* bare Ru(0001), C atom (in C8H10O2Ru; bonded to 2 H, C and Ru; one of 2 alike) of the adsorbed product of the step Ru(dmbd)(CO)3 → Ru(dmbd)(CO)2* + CO* (dmbd = 2,3-dimethylbutadiene), coverage 0.99 per nm²: r2SCAN on r2SCAN+rVV10 geometries (remark: the product may have lower forms) Bader atomic charge q(C) in the electronic ground state -0.11 e, initial-state ΔBE(C 1s) range across like atoms (max − min) 0.07 eV
* bare Si(100), with buckled dimers (p(2×2)), C atom (bonded to H, N and C; one of 2 alike) of intact adsorbed pyridine, coverage 0.85 per nm²: r2SCAN on r2SCAN+rVV10 geometries Bader atomic charge q(C) in the electronic ground state 0.39 e
* (0001)-oriented crystalline SiO2 (α-quartz) with 9.7 geminal surface hydroxyls per nm², C atom (in C8H25N4Zr; bonded to 3 H and N; one of 8 alike) of reacted Zr(NMe2)4 (turned into C8H25N4Zr (with H from the slab, on O)), coverage 0.70 per nm²: r2SCAN on r2SCAN+rVV10 geometries (remark: other products may be lower) Bader atomic charge q(C) in the electronic ground state 0.37 e, final-state Bader charge of C, including the core-hole charge -0.73 e, ΔN_Bader of the adsorbate (core-hole state minus ground state, overestimates charge transfer) 0.07, initial-state ΔBE(C 1s) range across like atoms (max − min) 0.88 eV
* 0.25 ML O(fcc)/Ir(111)-(2×2), C atom (bonded to H, C and N, and to Ir of the surface) of intact adsorbed pyrrole, coverage 0.98 per nm²: r2SCAN on r2SCAN+rVV10 geometries (remark: a bond of the surface opens) Bader atomic charge q(C) in the electronic ground state 0.17 e, final-state Bader charge of C, including the core-hole charge -0.82 e, ΔN_Bader of the adsorbate (core-hole state minus ground state, overestimates charge transfer) 0.86
* hydroxylated α-Al2O3(0001) surface with 15.3 bridging OH groups per nm², C atom (in C2H5S; bonded to 2 H, C and S) of the adsorbed product of the step OH* + EtSH → SEt* + H2O, coverage 0.73 per nm²: r2SCAN on r2SCAN+rVV10 geometries (remark: the product may have lower forms) Bader atomic charge q(C) in the electronic ground state -0.08 e, final-state Bader charge of C, including the core-hole charge -1.07 e, ΔN_Bader of the adsorbate (core-hole state minus ground state, overestimates charge transfer) 0.15
* bare Mo(110) slab, C atom (bonded to 2 H, C and S) of intact adsorbed EtSH, coverage 0.89 per nm²: r2SCAN on r2SCAN+rVV10 geometries (remark: at best metastable, as a reacted form is lower) Bader atomic charge q(C) in the electronic ground state -0.07 e, final-state Bader charge of C, including the core-hole charge -1.08 e, ΔN_Bader of the adsorbate (core-hole state minus ground state, overestimates charge transfer) 0.70
* clean monoclinic HfO2(001) slab, C atom (in C2H3O; bonded to O and C, and to O of the surface) of reacted acetic acid (split into C2H3O (on Hf and O) and OH (on Hf)), coverage 0.95 per nm²: r2SCAN on r2SCAN+rVV10 geometries (remark: the surface is metastable, as it has a lower form; other products may be lower; less sure, as electrons probably drifted into a level that the hole pulls down) final-state Bader charge of C, including the core-hole charge 0.52 e, ΔN_Bader of the adsorbate (core-hole state minus ground state, overestimates charge transfer) 0.92